First-principles data

Calculations on NaBiSSe (space group I4$_{1}$md) ((110) plane strained biaxially by -1.5%, remaining dimensions unchanged) with DFT-PBE yield a ⟨d$_{NN}$⟩ of 2.841 Å, a shortest S–X distance (X in the first shell) of 2.792 Å and a maximum first-shell S–neighbour separation r$_{max}$ of 2.977 Å. Calculations on eta-phase W$_{3}$Co$_{3}$C with DFT-PBE yield a formation energy of -0.01 eV per atom. Calculations on 4H-GeC with LDA+SOC yield an electron band mass of 0.35 m_0. Calculations on Sn2GeSiN4 (space group Cm) with DFT-PBEsol yield a ρ of 6.226 g/cm³, a ⟨d$_{NN}$⟩ of 1.895 Å, a unit cell dimension a of 9.052 Å, a b-axis lattice constant of 5.551 Å, a unit-cell parameter c of 5.000 Å and a conventional-cell β of 123.2 deg.